DFT results

Calculations on Co₄Rh (space group I4/m) with rVV10+SOC yield a magnetic moment of 1.48 μB/atom.
Calculations on ZrGeO4 (space group I41/a) (+4.5% shear strain between [100] and [001]) with GGA-PBEsol yield an energy relative to the unstrained cell of 4.951 meV/atom and a shear stress of 3.365 GPa.
Calculations on Fe₄Sr₂GeP₃ (space group Amm2) with LDA (remark: doubtful: it includes the strain energy of another functional's geometry) yield a formation energy of -0.84 eV/atom.
With HSE, we obtain for Pd₇Pt₃Fe₂ (space group C2/m) (+1.8% [010]/[100] shear strain) a computed band gap of 0.00 eV.